{"formula": "Ca4Ru", "sg": "Ibam", "xc": "r2SCAN+rVV10", "free-carrier plasma frequency [eV]": 3.64, "rms band velocity at the Fermi level [×10⁵ m/s]": 4.72, "ρ0 × λ [×10⁻¹⁶ Ω m²]": 18.4, "ħω_p,min [eV]": 3.43, "largest principal plasma frequency [eV]": 3.98, "resistivity scaling figure of merit ρλ for the best axis [×10⁻¹⁶ Ω m²]": 15.8}